First-principles data

| Crystal | Space group | Theory | V/N [Å³/atom] |
|---|---|---|---|
| V6GaSn | Pm-3 | r2SCAN | 15 |